We ran RPBE on rescaled r2SCAN geometries on C trapped at a vacancy of Ti in Ti2AlN (space group P63/mmc) (C next to 3 Al and 3 Ti) (remark: not checked against measurements; the lowest interstitial has a host atom off its site, which may take a high barrier to reach; in the undisturbed crystal it would dissolve less, bind to vacancies more strongly and perhaps move faster; a site further from the vacancy may bind it more) and found that its binding energy of interstitial C to the vacancy (positive if they attract, without zero-point energy) is -0.66 eV and its binding energy of interstitial C to the vacancy (positive if they attract, with zero-point energy from r2SCAN) is -0.65 eV.
When a Zn atom (bonded to 3 O and 1 H; to 4 O without the defect; 1.88 Å from the defect) at an O vacancy holding two H (charge +2; as one H on metal and a hydroxyl; the missing O was bonded to 1 In and 2 Zn; nearest metals Zn at 1.9 Å, Zn at 2.0 Å, In at 2.1 Å, In at 3.3 Å and Ga at 3.4 Å) in a-InGaZnO (In:Ga:Zn = 3:1:2) is calculated with HSE06 on r2SCAN geometries (remark: such values missed their lab check; a learned potential made the glass), the quadrupole coupling C_Q of ⁶⁷Zn is 18.9 MHz.
When the CH$_3$I adsorbate on the Si termination of HfSi(210) (axis convention b < c < a) is calculated with r2SCAN+rVV10//rev-vdW-DF2 (remark: the same calculation in rev-vdW-DF2 missed its lab check on binding energies), the harmonic free energy of adsorption at 10 Pa (200 °C) is 0.09 eV, the harmonic free energy of adsorption at 10 Pa (300 °C) is 0.31 eV and the harmonic free energy of adsorption at 10 Pa (400 °C) is 0.53 eV.
We ran HISS on a substitutional Tc impurity at the Zr site (Tc$_\text{Zr}$) in monoclinic zirconia (space group P2$_1$/c) (M$_{tot}$ = 2 μ_B at q = -3, M$_{tot}$ = 1 μ_B at q = -4, metastable state at q = -3) (remark: one charge is never the lowest (negative U); such values missed their lab check) and found that its vertical photoionization energy (electron release from charge -4) is 2.01 eV.
We ran r²SCAN on a free-standing 0.65 nm diameter [0001] nanowire of TaSi2 (space group P6222) (15 atoms per repeat, as Ta5Si10) and found that its share of the bulk's bonds lost in the ideal cut (bonds of up to 3.13 Å) is 41 % and its share of undercoordinated atoms in the ideal cut is 93 %.
When an O atom (bonded to 3 Ga; 3.03 Å from the defect) at an O vacancy (charge 0; the missing O was bonded to 2 Ga and 1 Zn; nearest metals Ga at 1.5 Å, Ga at 1.6 Å, Zn at 2.3 Å, Zn at 3.3 Å and Ga at 3.6 Å) in amorphous Ga-Zn oxide (Ga:Zn = 1:1) is calculated with LAK on r2SCAN geometries (remark: such values missed their lab check; a learned potential made the glass), the quadrupole coupling C_Q of ¹⁷O is 4.60 MHz.
We ran RPBE//r2SCAN+rVV10 on the reaction O-H* + SiHCl3 → O-SiHCl2* + HCl (first ligand exchange) on hydroxyl-terminated α-Al$_2$O$_3$(0001), 15.3 bridging OH per nm² (A = 1.37 nm² per surface cell) (remark: r2SCAN+rVV10 missed its lab check on barriers) and found that its activation barrier (largest rise from a minimum to a saddle) is 0.91 eV.
When SiH2I2 adsorbed on bare β-Si3N4(0001) (coverage 0.67 per nm², reacted: split into SiH2I (on N and Si) and I (on Si), 1 I-Si bond opened) is calculated with ωB97M-V//r2SCAN+rVV10 (remark: not checked against measurements; the surface is metastable, as it has a lower form; other products may be lower), the reactive adsorption energy from the gas (negative if exothermic) is -4.00 eV.
When a Ga atom (bonded to 4 O; 2.77 Å from the defect) at interstitial H (charge -1; as a hydroxyl; nearest metals Zn at 2.6 Å, In at 2.7 Å, Ga at 2.8 Å, In at 2.9 Å and In at 2.9 Å) in amorphous In-Ga-Zn oxide (In:Ga:Zn = 5:1:6) is calculated with LAK on r2SCAN geometries (remark: such values missed their lab check; a learned potential made the glass; it may ionize in a larger cell; metals trap two of the electrons, and in HSE06 such forms are almost never as stable as charge +1), the quadrupole coupling C_Q of ⁷¹Ga is 13.8 MHz.
We ran r2SCAN+rVV10 on polar orthorhombic (Pca21) ZrO2 with Eu on 12.5% of the cation sites and compensating vacancies on 3.12% of the O sites (stress-free, one quasi-random Zr28Eu4O62 cell) (remark: a more distorted form of the stress-free polar phase is lower) and found that its effective coordination number of Eu is 6.9, its mean bond length of Eu is 2.343 Å, its effective coordination number of Zr is 6.5, its mean bond length of Zr is 2.137 Å, its effective coordination number of O is 3.3 and its mean bond length of O is 2.151 Å.
We ran HSE on F on O's site in amorphous In-Ga-Zn oxide (In:Ga:Zn = 3:1:1) (at an O site originally bonded to In at 2.06 Å, In at 2.06 Å, In at 2.17 Å, Fermi level at the conduction band minimum, against ½F2 and ½O2) (remark: a learned potential made the glass; not checked against measurements; one site in one model; it settled at another place or with other bonds; includes a lasting rearrangement of the glass) and found that its formation energy (charge +1) is -1.72 eV.
When Si-O bond scission in Si(OH)$_3$-OHf(OH)$_3$ (Hf silicate cluster model) by aqueous F⁻ (3 added explicit waters, c(etchant) = 1 mol/L, along the associative path) is calculated with LC-ωPBE-D3(BJ)/SMD//B3LYP-D4 (remark: this method missed its lab check; includes the metal's uptake of water; the metal may hold too few waters; forms with a further bridge, which can be much lower, were left out), the Gibbs energy of the first transition state relative to the separated reactants (Si-F forms, 25 °C) is 2.6 kJ/mol, the Gibbs energy of the first intermediate relative to the separated reactants (adduct, 25 °C) is -3.8 kJ/mol, the Gibbs energy of the second transition state relative to the separated reactants (2 H transfers, 25 °C) is 20.8 kJ/mol, the Gibbs energy of the second intermediate relative to the separated reactants (adduct, 25 °C) is -9.2 kJ/mol and the Gibbs energy of the third transition state relative to the separated reactants (Si-O breaks, 25 °C) is 11.3 kJ/mol.
We ran harmonic transition-state theory on rev-vdW-DF2 on the reaction Ru(PhEt)(chd)* → Ru(PhEt)* + chd* on Ru(10-15) precovered with 5.9 NH per nm² (1.69 nm² cell, PhEt: ethylbenzene, chd: 1,3-cyclohexadiene) (remark: this method missed its lab check on clean surfaces' barriers; the layer rearranges into a higher form than its reference, and a lower one may exist; the search may have missed a lower arrangement of the layer; no saddle, as the path falls straight to the products; may be too fast, as any rise to the separated fragments isn't counted) and found that its log10 of the reaction probability per collision from the gas (300 °C, if the layer doesn't block it) is 0.0.
When an O atom (bonded to 3 Ga; 2.68 Å from the defect) at an O vacancy holding one H (charge +1; as H on metal; the missing O was bonded to 1 In and 2 Ga; nearest metals Ga at 1.9 Å, Ga at 1.9 Å, In at 2.4 Å, In at 3.4 Å and Ga at 3.5 Å) in amorphous In-Ga oxide (In:Ga = 1:1) is calculated with HSE06 on r2SCAN geometries (remark: such values missed their lab check; a learned potential made the glass), the quadrupole coupling C_Q of ¹⁷O is 6.09 MHz.
We ran r2SCAN+rVV10 on the reaction TiCl4 → TiCl3* + Cl* (dissociative adsorption) on pristine Al(111) surface (A = 1.10 nm² per surface cell) (remark: this method missed its lab check on barriers; a structure isn't fully relaxed) and found that its activation barrier (from the adsorbed state) is 0.24 eV, its transition-state energy (relative to the separated reactants) is -0.91 eV, its reverse barrier is 0.05 eV and its overall barrier (largest rise from any state to a later one) is 0.24 eV.
We ran RPBE on r2SCAN geometries on Ge diffusing by the vacancy mechanism in tungsten disilicide (space group I4/mmm) (Si-substitutional, in a pair with V_Si, rich limits at Δμ$_i$ = 0 or zero vacancy formation energy, whichever is reached first, without other compounds) (remark: the same calculation in r2SCAN missed its lab check; may not be converged with the cell's size; diffusion in real samples may be far faster) and found that its activation energy of diffusion with equilibrium vacancies (W-rich) is 1.89 eV and its activation energy of diffusion with equilibrium vacancies (Si-rich) is 2.35 eV.
When Lu on Hf's site next to Y on Hf's site in monoclinic HfO2 (space group P21/c) (charge 0) is calculated with r²SCAN, the Bader charge of O (one atom 1.3 Å from the defect's centre) is -1.39 e, the Bader charge of O (one atom 1.9 Å from the defect's centre) is -0.73 e, the Bader charge of O (one atom 2.5 Å from the defect's centre) is -1.33 e, the Bader charge of O (one atom 2.8 Å from the defect's centre) is -1.36 e, the Bader charge of O (one atom 2.9 Å from the defect's centre) is -1.36 e and the Bader charge of O (one atom 3.0 Å from the defect's centre) is -1.37 e.
When the Li–O complex (Li$_\text{Ga}$–O$_\text{N}$) in gallium nitride (total magnetic moment 1 μB for q = 0 and 0 μB for q = -1) is calculated with HISS (remark: such barriers missed their lab check, and real ones can be far lower), the classical capture barrier from the configuration-coordinate curves (electron capture at charge 0) is 1.10 eV, the Marcus capture barrier (electron capture at charge 0) is 1.12 eV and the Marcus capture barrier (hole capture at charge -1) is 0.02 eV.
We ran PBEsol on HSE06 geometries on O on As's site next to Si on Ga's site in zinc-blende GaAs (space group F-43m) (charge +1, spin 1/2, about C1 symmetry, nucleus: Ga with 4 As at 2.45 to 2.47 Å, 4.09 Å from the atom with the most spin) (remark: this charge is never the stable one; the isotropic part lacks core polarization) and found that its isotropic ⁶⁹Ga hyperfine coupling a is 101 MHz and its axial ⁶⁹Ga hyperfine coupling b (A∥ = a + 2b) is 3.99 MHz.
We ran r²SCAN on an O atom (bonded to 3 Ga; 3.31 Å from the defect) at an O vacancy (charge 0; the missing O was bonded to 1 In and 2 Ga; nearest metals Ga at 1.4 Å, In at 1.7 Å, Ga at 2.6 Å, Ga at 3.5 Å and Ga at 3.5 Å) in amorphous ternary oxide containing indium and gallium in a mole ratio of 1 to 5 (remark: such values missed their lab check; a learned potential made the glass; includes a lasting rearrangement of the glass) and found that its quadrupole coupling C_Q of ¹⁷O is 5.02 MHz and its field-gradient asymmetry η is 0.55.
When the aqueous cleavage of the Sn-O bond of Sn(CH3)(OH)2-OSn(OH)2CH3 (a cluster model of a tin-oxo resist) by water (helped by NH3) (microsolvated by 3 additional H2O, c(etchant) = 1 mol/L, bond hydrolysis) is calculated with LC-ωPBE-D3(BJ)/SMD//B3LYP-D4 (remark: this method missed its lab check; the change with temperature is unreliable; the metal has fewer neighbors than in many solids, so may react far more easily than its film; the metal may hold too few waters; ωB97M-V's barriers on metals are below measured ones; forms with a further bridge, which can be much lower, were left out), the log10 of the Eyring rate per bond in s⁻¹ (80 °C, 1 mol/L of etchant) is 7.4.
We ran HSE06-D3(BJ)//r2SCAN+rVV10 on the etch step (*Ge)(*GeH)2Ge(OH) + HF(g) → (*Ge)(*GeH)GeF(OH) + *GeH2 (HF breaking the Ge-Ge chain bond) on (110) surface of germanium with every outermost atom terminated by a single hydrogen atom (simulation cell of 1.36 nm²) (remark: not checked against measurements) and found that its adsorption energy before reaction (negative if bound) is -0.53 eV and its reaction energy (from the separated reactants to the product) is 0.63 eV.
We ran PBE0-D3(BJ)/SMD//B3LYP-D4 on the aqueous cleavage of the Ge-N bond of Ge(OH)3-NHGeH3 (a cluster model of germanium oxynitride) by water (in neat water with 3 additional explicit waters, associative route) (remark: this method missed its lab check; the change with temperature is unreliable) and found that its log10 of the Eyring rate per bond in s⁻¹ (80 °C, in pure water) is 4.0 and its log10 of the Eyring rate per bond in s⁻¹ (160 °C, in pure water) is 3.9.
When a substrate-free Hf$_{0.5}$Zr$_{0.5}$O$_2$ film 6 cation layers thick, cut parallel to the (001) plane of the antipolar Pbca crystal (indexed on a 10.0 × 5.2 × 5.1 Å cell, Hf and Zr in alternate planes, bare, doped with 1 Ge for Hf per 53 Å² cell, dopants in the outermost cation layer) is calculated with PBEsol on r2SCAN+rVV10 geometries (remark: the same calculation in r2SCAN+rVV10 missed its lab check), the segregation energy from the film's middle (negative if favorable) is -1.227 eV per Ge.
When gaseous Mo(NtBu)(NH2) (name: amido(tert-butylimido)molybdenum) is calculated with G0W0@ωB97X-D3(BJ)//ωB97X-D3(BJ) (remark: not checked against measurements), the binding energy of occupied level 7 (counted from the highest, with levels of like energy grouped) is 9.6 eV, the binding energy of occupied level 8 (counted from the highest, with levels of like energy grouped) is 10.0 eV, the binding energy of occupied level 9 (counted from the highest, with levels of like energy grouped) is 10.4 eV, the binding energy of occupied level 10 (counted from the highest, with levels of like energy grouped) is 11.8 eV, the binding energy of occupied level 11 (counted from the highest, with levels of like energy grouped) is 12.1 eV and the binding energy of occupied level 12 (counted from the highest, with levels of like energy grouped) is 12.2 eV.
When a Zn atom (bonded to 5 O; 3.62 Å from the defect) at an O vacancy holding two H (charge +2; as one H on metal and a hydroxyl; the missing O was bonded to 2 Ga and 2 Zn; nearest metals Zn at 1.5 Å, Ga at 1.9 Å, Zn at 2.2 Å, Ga at 2.3 Å and Ga at 3.3 Å) in a-InGaZnO (In:Ga:Zn = 1:3:2) is calculated with HSE06 on r2SCAN geometries (remark: such values missed their lab check; a learned potential made the glass), the quadrupole coupling C_Q of ⁶⁷Zn is -13.5 MHz.
When the 24 Ga atoms in amorphous ternary oxide containing gallium and zinc in a mole ratio of 1 to 2 (sample 5, generated by quenching, no defect introduced) is calculated with HSE06 on r2SCAN geometries (remark: such values missed their lab check; a learned potential made the glass), the mean size of the quadrupole coupling C_Q of ⁷¹Ga (over all) is 16.6 MHz, the mean size of the quadrupole coupling C_Q of ⁷¹Ga (over the 18 bonded to 4 O) is 16.1 MHz and the mean size of the quadrupole coupling C_Q of ⁷¹Ga (over the 5 bonded to 5 O) is 18.3 MHz.
We ran DLPNO-CCSD(T)/CBS//B3LYP-D4 plus ωB97M-V/SMD solvation on hydrolytic cleavage of the silicon–oxygen bond of the SiO$_2$ model compound Si(OH)$_2$F-OSi(OH)$_3$ by H2O in an aqueous medium (in neat water with 2 additional explicit waters, associative route) (remark: this method missed its lab check) and found that its Gibbs energy barrier at 25 °C (largest rise from the reactants or any minimum reached first) is 70.8 kJ/mol and its log10 of the Eyring rate per bond in s⁻¹ (25 °C, in pure water) is 0.4.
When an O vacancy with added F near the interface of SiO2 on the polar faces of GaN (1.2 Å into the amorphous SiO2 from interface 1, the Ga face, (0001), of GaN against SiO2) is calculated with HISS (remark: one site in one model; not checked against measurements), the binding energy (positive if bound) relative to a free F atom (charge +1 before and after) is 6.61 eV, the binding energy (positive if bound) relative to a free F atom (charge 0 before and after) is 5.76 eV, the binding energy (positive if bound) relative to a free F atom (Fermi level at the VBM of GaN) is 3.54 eV and the binding energy (positive if bound) relative to a free F atom (Fermi level at mid-gap of GaN) is 5.57 eV.
When the As-N pair (As on Si's site and N off-centre on a vacant Ni site) in NiSi (space group Pnma) (MnP type structure, 96-site supercell, 3.14 Å apart, on lattice sites 2.39 Å apart, sharing no host neighbours, N beside 3 Si and 1 Ni) is calculated with r²SCAN, the change in the relaxation volume on pairing is -0.7 Å³, the largest displacement of a host atom is 0.44 Å, the Bader charge of As is -0.10 e, the shortest As-Ni distance is 2.31 Å, the displacement of As off the lattice site is 0.05 Å and the Bader charge of N is -2.18 e.
When a substitutional Pt impurity at the W site (Pt$_\text{W}$) in tungsten carbide (space group P$\bar{6}$m2) is calculated with optB86b-vdW on r2SCAN geometries (remark: not checked against measurements), the solution energy (against bulk Pt and bulk W) is 3.32 eV.
When a regular Ga-O bond near the interface of Al2O3 on Al0.25Ga0.75N(0001) (0.1 Å into the amorphous Al2O3 from interface 1, the Ga face, (0001), of Al0.25Ga0.75N against Al2O3, total charge 0, reaction: Ga-O + H2 → Ga-H + H-O) is calculated with r2SCAN+rVV10 (remark: one path at one site in one model; not checked against measurements), the energy of the initial state relative to the neutral site alone and H2 in the gas is 1.64 eV, the energy of the transition state relative to the neutral site alone and H2 in the gas is 2.67 eV and the energy of the final state relative to the neutral site alone and H2 in the gas is 2.20 eV.